WHfAg2O6 (#148)
functional: r2SCAN
directional harmonic mean hole mass ⟨1/mh*⟩⁻¹: 2.054 m₀

ZrGeC2 (#156)
functional: PBEsol
directional harmonic mean hole mass ⟨1/mh*⟩⁻¹: 0.738 m₀
G_VRH: 54.26 GPa
VRH-averaged elastic modulus E: 145.2 GPa
C11: 252.2 GPa
C12: 88.69 GPa

ZnHg2BeTe4 (#25)
functional: r2SCAN
directional harmonic mean hole mass ⟨1/mh*⟩⁻¹: 0.152 m₀

HfAu2BaSe3S (#1)
functional: AM05
directional harmonic mean hole mass ⟨1/mh*⟩⁻¹: 0.513 m₀